Calculations on Au3AlCl6 (space group C2/m) with r2SCAN+rVV10 yield a net magnetization of 0.0 μB per atom.

Calculations on LuPdAl (space group P-62m) with DFT-PBEsol yield a net magnetization of 0.0 μB per atom.

With DFT-PBE, we obtain for antiperovskite Mn3CuN (space group Pm-3m) a net magnetization of 0.0 μB per atom.

Calculations on HoMn6GaGe5 (space group Cmm2) with DFT-r2SCAN (remark: 4f moments left out) yield a net magnetization of 0.0 μB per atom.

Calculations on Mg3Co4Ge4 (space group Immm) with DFT-r2SCAN yield a net magnetization of 0.0 μB per atom.

Calculations on LaOsO4 (space group Cmc2_1) with DFT-r2SCAN yield a net magnetization of 0.0 μB per atom.

With DFT-PBE, we obtain for Cs2SiP2 (space group Ibam) a net magnetization of 0.0 μB per atom.

With DFT-PBE, we obtain for Ta4VB5 (space group Cmcm) a net magnetization of 0.0 μB per atom.

Calculations on CaHf2O3F4 (space group R-3m) with DFT-HSE06 yield a net magnetization of 0.0 μB per atom.

With DFT-r2SCAN, we obtain for LiMgNiH6 (space group F-43m) a net magnetization of 0.0 μB per atom.

Calculations on Cs3InH6 (space group R-3m) with DFT-r2SCAN yield a net magnetization of 0.0 μB per atom.

Calculations on CoZrF6 (space group P-1) with r2SCAN+U yield a net magnetization of 0.0 μB per atom.